DFT results

Calculations on m-phase Hf0.5Zr0.5O2 (P21/c) containing calcium at 6.25% and niobium at 12.5% of all cations (no applied stress, one SQS realization with cell contents Hf13Zr13Nb4Ca2O64) with r²SCAN+rVV10 yield a mean Born effective charge of Nb of 6.09 e, a mean Born effective charge of Hf of 5.22 e, a mean Born effective charge of Zr of 5.32 e, a mean Born effective charge of Ca of 2.56 e and a mean Born effective charge of O of -2.60 e. Calculations on monoclinic (P21/c) Hf0.5Zr0.5O2 with Nb on 6.25% of cation sites and N on 3.12% of anion sites (no applied stress, one SQS realization with cell contents Hf15Zr15Nb2O62N2) with r²SCAN+rVV10 yield a mean Born effective charge of Nb of 5.91 e, a mean Born effective charge of Hf of 5.24 e, a mean Born effective charge of Zr of 5.27 e, a mean Born effective charge of O of -2.63 e and a mean Born effective charge of N of -3.15 e. Calculations on tetragonal (P42/nmc) ZrO2 with Mg on 3.12% of the cation sites and Nb on 6.25% of the cation sites (stress-free, one quasi-random Zr29Nb2MgO64 cell) with r²SCAN+rVV10 yield a mean Born effective charge of Nb of 6.18 e, a mean Born effective charge of Zr of 5.46 e, a mean Born effective charge of Mg of 2.33 e and a mean Born effective charge of O of -2.70 e. Calculations on monoclinic (P21/c) ZrO2 with Nb on 6.25% of the cation sites and N on 3.12% of the anion sites (stress-free, one quasi-random Zr30Nb2O62N2 cell) with r²SCAN+rVV10 yield a mean Born effective charge of Nb of 6.02 e, a mean Born effective charge of Zr of 5.34 e, a mean Born effective charge of O of -2.67 e and a mean Born effective charge of N of -3.25 e.